Computed values

* Ti3Si2 (P4/mbm): anisotropic Eliashberg theory in r2SCAN anisotropic Eliashberg T_c (r2SCAN, with any spin-orbit correction) 0.0 K
* Nb2Zr2C3 (R-3m), spin-orbit: if heavy: anisotropic Eliashberg theory in r2SCAN anisotropic Eliashberg T_c (r2SCAN, with any spin-orbit correction) 0.0 K